Simulation summary

formula; symmetry; system; functional; remark; isotropic ¹⁷O HFCC [MHz]; electron–nuclear dipolar coupling constant T for ¹⁷O (A∥ = A_iso + 2T) [MHz]
HfO2; Pca21; Sc on Hf's site next to Si on Hf's site, charge -2, spin 1/2, about C1 symmetry, nucleus: O with 3 Hf at 2.08 to 2.14 Å, 2.65 Å from the atom with the most spin; r²SCAN on HSE06 geometries; "the electron may be partly the host's own; in a test radical the isotropic part was over 25% off the all-electron value"; -48.8; -4.57